At the transition-state theory on HSE06-D3(BJ)//r2SCAN+rVV10 with a ωB97M-V cluster correction level, the etch step (*Si)Si(OH)3 + HF(g) → *SiH + SiF(OH)3(g) (HF breaking the last Si-Si back bond; once the site has reacted with 2 H2O) on Si(110) with a monolayer of H (one on each outermost Si atom) (lateral cell size: 1.25 nm²) (remark: r2SCAN+rVV10 missed its lab check on barriers) shows a log10 of the reaction rate per free site in s⁻¹ from the gas phase at 1 Torr and 25 °C of -19.1, a log10 of the reaction rate per free site in s⁻¹ from the gas phase at 1 Torr and 250 °C of -9.8, a log10 of the reaction rate per free site in s⁻¹ from the gas phase at 1 Torr and 600 °C of -4.7, a log base 10 of the per-second reaction rate constant of the adsorbed species at 25 °C of -16.3, a log base 10 of the per-second reaction rate constant of the adsorbed species at 250 °C of -4.0 and a log base 10 of the per-second reaction rate constant of the adsorbed species at 600 °C of 2.5. At the transition-state theory on rev-vdW-DF2//r2SCAN+rVV10 level, the reaction H2(g) + F* → H* + HF(g) (exchange with a surface group; the two bonds swap partners) at a surface Ge atom on F-covered Ge(001)-2×1 (2.56 nm² cell) (remark: not checked against measurements) shows a log10 of the reaction rate per free site in s⁻¹ from the gas at 1 Torr and 300 °C of -7.9, a log10 of the reaction rate per free site in s⁻¹ from the gas at 1 Torr and 400 °C of -6.1 and a log10 of the reaction rate per free site in s⁻¹ from the gas at 1 Torr and 500 °C of -4.8. At the transition-state theory on HSE06-D3(BJ)//r2SCAN+rVV10 with a CCSD(T) cluster correction level, the etch step (*CH2)Si(CH3)3 + H2O(g) → *CH3 + Si(CH3)3(OH)(g) (H2O breaking the last Si-C back bond) on (101) surface of α-cristobalite SiO2 with a single-silanol density of 4.9 nm⁻² (lateral cell size: 1.63 nm²) (remark: r2SCAN+rVV10 missed its lab check on barriers) shows a log10 of the reaction rate per free site in s⁻¹ from the gas phase at 1 Torr and 25 °C of -28.2, a log10 of the reaction rate per free site in s⁻¹ from the gas phase at 1 Torr and 250 °C of -15.8, a log10 of the reaction rate per free site in s⁻¹ from the gas phase at 1 Torr and 600 °C of -9.1, a log base 10 of the per-second reaction rate constant of the adsorbed species at 25 °C of -26.7, a log base 10 of the per-second reaction rate constant of the adsorbed species at 250 °C of -10.3 and a log base 10 of the per-second reaction rate constant of the adsorbed species at 600 °C of -1.7.